CuAgZnSnS$_4$ [P2$_1$] by DFT (LDA) (remark: doubtful: it includes the strain energy of another functional's geometry) -> ΔH$_{mix}$ relative to Cu$_2$ZnSnS$_4$ (Pmc21) and Ag$_2$ZnSnS$_4$ (Pmc21) 0.014 meV/atom